First-principles data

compound; case; theory; remark; result
free-standing (001) slab of polar orthorhombic (Pca21) HfO2 with 8 cation layers; polar axis c, with 2 × (O replaced by 2 F) on each face per 26 Å² cell, faces named by its polarization as cut; r2SCAN+rVV10; "not checked against measurements; the film left that phase as it relaxed, and what it became depends on the search"; "spacing between cation layers 1 and 2 (counted from the polarization's positive face) 2.812 Å; spacing between cation layers 2 and 3 (counted from the polarization's positive face) 2.306 Å; spacing between cation layers 3 and 4 (counted from the polarization's positive face) 2.821 Å; spacing between cation layers 4 and 5 (counted from the polarization's positive face) 2.296 Å; spacing between cation layers 5 and 6 (counted from the polarization's positive face) 2.822 Å; spacing between cation layers 6 and 7 (counted from the polarization's positive face) 2.306 Å"
isolated slab with 6 metal-atom layers built from bulk P42/nmc Hf0.5Zr0.5O2 in the (001) orientation; indexed on a 3.6 × 3.6 × 5.2 Å cell, Hf and Zr in alternate planes, with 2 H2O taken up on each face per 26 Å² cell; r2SCAN+rVV10; "not checked against measurements; it may have no barrier to the lower form; only metastable"; "spacing between cation layers 1 and 2 (counted from the surface, mean of both faces) 2.662 Å; spacing between cation layers 2 and 3 (counted from the surface, mean of both faces) 2.639 Å; spacing between cation layers 3 and 4 (counted from the surface, mean of both faces) 2.597 Å"
substrate-free ZrO2 film 2 cation layers thick, cut parallel to the (-111) plane of the monoclinic P21/c crystal; bare; r2SCAN+rVV10; not checked against measurements; spacing between cation layers 1 and 2 (counted from the surface, mean of both faces) 3.186 Å